Calculated properties

crystal	symmetry	theory	remark	mixing energy relative to Al and In in the Fm-3m structure [meV/atom]
AlIn	P4/mmm	LDA	doubtful: the cell and its end members may not have kept one structure	145.2